Simulation summary

With CCSD(T)//PBE0-D3(BJ), we obtain for the gas-phase reaction Rh(EtCp)(chd) + H2 → RhH(chd) + EtCpH (chd: 1,3-cyclohexadiene) (remark: not checked against measurements) a reaction enthalpy ΔH_r at T = 298 K of 259.3 kJ mol⁻¹. Calculations on polar orthorhombic (Pca21) ZrO2 (-2% biaxial strain in the (011) plane of the film) with HSE06 on r2SCAN+rVV10 geometries (remark: not checked against measurements) yield a computed bandgap energy of 5.6 eV. Calculations on the decomposition of SiHOH* into SiOH* and H* over the Mo/Si-terminated (110) facet of MoSi2 in its tetragonal phase with harmonic transition-state theory on optB88-vdW//rev-vdW-DF2 (remark: the same calculation in rev-vdW-DF2 missed its lab check on barriers) yield a log10 of the forward rate constant in s⁻¹ at 200 °C of 7.0, a log10 of the forward rate constant in s⁻¹ at 300 °C of 8.1, a log10 of the forward rate constant in s⁻¹ at 400 °C of 8.9 and a base-10 logarithm of the per-site reverse rate constant in s⁻¹ at 300 °C and unit coverages of 8.1. With HSE06 on r2SCAN geometries, we obtain for a Ga atom (bonded to 4 O; to 5 O without the defect; 2.36 Å from the defect) at an O vacancy holding two H (charge 0; as two H on metals; the missing O was bonded to 2 In and 2 Ga; nearest metals Ga at 1.8 Å, In at 2.1 Å, Ga at 2.4 Å, In at 2.5 Å and In at 3.6 Å) in melt-quenched amorphous InGaZnO4 (quench rate 270 K/ps) (remark: such values missed their lab check; a learned potential made the glass) a ⁷¹Ga quadrupolar coupling constant C_Q of -15.7 MHz. With PBEsol ΔSCF on r2SCAN+rVV10 geometries, we obtain for a C atom (in CH3Zn; bonded to 3 H and Zn) of reacted ZnMe2 (split into CH3Zn (on Si) and CH3 (on Si)) on H/Si(100)-(2×1) (1 ML, one H per dimer atom) (θ = 0.85 nm⁻²) (remark: its lab check passed, but had no case like this; other products may be lower; a charge-transfer final state, so the main line may lie higher) a BE(C 1s) relative to E_vac of the surface prior to adsorption (single-line experimental calibration) of 288.63 eV. With DD-RSH-CAM, we obtain for a Mn dopant on a Mo site in molybdenite (moly disulfide) [P63/mmc] (remark: less sure for a partly filled d or f shell; this method missed its lab check) a (-/2-) thermodynamic transition level above the valence band edge of 1.14 eV and a (-/2-) thermodynamic transition level below the conduction band edge of 0.32 eV. Calculations on the reaction Hf(OtBu)4 → C16H35HfO4* + H* (by C-H scission; Hf(OtBu)4 = tetrakis(tert-butoxo)hafnium) at a full inhibitor layer of butanethiol (bound by BuSH → C4H9* + S* + ½ H2; 2.7 per nm²), less one molecule per cell, on bare W(110) (1.48 nm² cell) with r2SCAN+rVV10 yield a Bader charge on the reacting W atom in the transition state of 0.28 e, a Bader charge on the reacting C atom in the transition state of -0.26 e and a Bader charge on the reacting H atom in the transition state of -0.13 e. With DFT-r2SCAN, we obtain for an O atom (bonded to 1 In, 1 Ga and 2 Zn at 1.86 to 2.19 Å) in In-Ga-Zn oxide (amorphous, 1:3:6 metal atomic ratio) (quenched, defect-free, sample ID 4) (remark: such values missed their lab check; a learned potential made the glass) a ¹⁷O QCC (C_Q) of 3.56 MHz and a η (EFG) of 0.43. Calculations on La substituting for Hf paired with an O vacancy at the 180° domain wall on (010) in polar orthorhombic (Pca2₁) Hf0.5Zr0.5O2 (unchanged tetragonal pattern, no offset of the polar layers, alternating (001) cation layers, defect complex of charge +1 at (0, 0, 0) and (0.25, -0.25, 0.25) in the nonpolar parent's unit cell, 3-coordinated O site, one complex per 53 Å² of domain wall) with r2SCAN+rVV10 (remark: the defect changes its form as the wall passes) yield a d_min(La) at the lowest-energy domain-wall site of 2.33 angstrom and a q_Bader(La) at the most stable domain-wall site of 2.15 e. Calculations on RhF6 adsorbed on Rh(111) with r2SCAN+rVV10//rev-vdW-DF2 (remark: the same calculation in rev-vdW-DF2 missed its lab check; the energy of spin polarization is rev-vdW-DF2's; the slab's lower magnetic state isn't used) yield a ΔE_ads (negative for stable adsorption) of -4.72 eV and an energy of formation from Rh(s), HF(g) and H2(g) of 2.58 eV. Calculations on hexagonal 4H-AgNbO3 (relaxed to zero stress) with DFT-PBEsol (remark: not checked against measurements; the 4H hexagonal cell's phonons weren't tested) yield an energy above the perovskite phase of 273.6 meV per formula unit. With PBEsol ΔSCF on HSE06 geometries, we obtain for a Si atom (bonded to 1 O at 1.66 Å, 2 Si at 2.38 to 2.44 Å and 1 Ge at 2.40 Å; 0.7 Å into the Si0.5Ge0.5 from the interface) in a stack of SiO2 on relaxed Si0.5Ge0.5(001) (remark: atoms' shifts narrowly missed their lab check; one small model of the interface; the alloy is an ordered stand-in; the frozen core made Si's shifts 12% too large in test molecules) a ΔBE(Si 2p) vs. the Si0.5Ge0.5 interior mean of 0.83 eV, an initial-state contribution to the Si 2p core-level shift relative to the mean line inside the Si0.5Ge0.5 of 0.53 eV and a Si 2p final-state shift vs. the mean BE inside the Si0.5Ge0.5 layer of 0.30 eV.